interstitial hydrogen in low-density amorphous InGaZnO₄ (5.53 g/cm³), 168-atom supercell, sample 6
functional: DD-PBE0 + transition-state theory with r²SCAN prefactors
remark: a learned potential made the glass; the activation energy is too high, to judge by measurements
log10 D_eff [cm²/s] (T = 100 °C, EF = CBM, trapping at q = -1): -20.9
log10 D_eff [cm²/s] (T = 200 °C, EF = CBM, trapping at q = -1): -16.9
log10 D_eff [cm²/s] (T = 300 °C, EF = CBM, trapping at q = -1): -14.2